DFT results

At the optB88-vdW//rev-vdW-DF2 level, the reaction tmeda* + O* → CH3N(CH3)CH2CHN(CH3)CH3* + OH* on Co(0001) (tmeda: tetramethylethylenediamine) (remark: not checked against measurements) shows a ΔEr (each adsorbed species calculated separately) of 0.18 eV.
According to LAK on r²SCAN geometries, an O atom (bonded to 2 Ga and 1 Zn; 3.30 Å from the defect) at an O vacancy (charge +2; the missing O was bonded to 1 Ga and 3 Zn; nearest metals Zn at 2.1 Å, Ga at 2.3 Å, Zn at 2.5 Å, Zn at 2.6 Å and Zn at 3.1 Å) in amorphous 1:3:6 indium-gallium-zinc oxide (remark: such values missed their lab check; a learned potential made the glass; includes a lasting rearrangement of the glass) has a NQCC C_Q for ¹⁷O of 4.00 MHz.
According to scalar-relativistic Hartree-Fock, an isolated pair of neutral Kr and Cd atoms (lowest electronic state found, spin-unrestricted) (remark: unlike r2SCAN's) has a number of spin-up minus spin-down electrons with the atoms 0.5 Å apart of 4, a number of spin-up minus spin-down electrons with the atoms 0.6 Å apart of 0.00 and a number of spin-up minus spin-down electrons with the atoms 0.7 Å apart of 0.00.
According to HSE06 hybrid DFT, a Ga vacancy near the interface of Al2O3 on GaN(0001) (6.1 Å into the GaN from interface 1, the Ga face, (0001), of GaN against Al2O3, at a site bonded to 4 N) (remark: one site in one model; the defect moves or rebonds away from this site; this method missed its lab check) has an effective electron correlation energy, U_eff, of the defect in charge state +3 of 0.84 eV.